* Na2Li2OI2 (space group I4/mmm): SevenNet-0 (machine-learned potential) E_form -1.41 eV/atom